Calculated properties

Compound & Symmetry & Functional & Result \\
\hline
Cr2Al3 & P4132, cubic & hybrid DFT (HSE06) & density of states within about 0.4 eV of the Fermi level 0.517 states/eV per atom \\
stannite Cu2MnGeSe4 & - & DFT (LDA) & density of states within about 0.4 eV of the Fermi level 0.222 states/eV per atom; spin polarisation near the Fermi level 12.82 %; largest spin moment on one atom 4.426 μB \\